monoclinic Al2 O4 Sr1 [C2, monoclinic]; DFT-r2SCAN (remark: signs depend on the cell's orientation); second-harmonic coefficient (d22) 0.06 pm/V
monoclinic Al1 Ga3 N4 [Cm, monoclinic]; DFT-r2SCAN (remark: signs depend on the cell's orientation); second-harmonic coefficient (d11) 0.19 pm/V
orthorhombic Al1 O3 Y1 [Pmc2_1, orthorhombic]; DFT-r2SCAN (remark: signs depend on the cell's orientation); second-harmonic coefficient (d32) -0.01 pm/V
LaBiV2O8 [I-4m2]; DFT-r2SCAN (remark: signs depend on the cell's orientation); second-harmonic coefficient (d31) -0.14 pm/V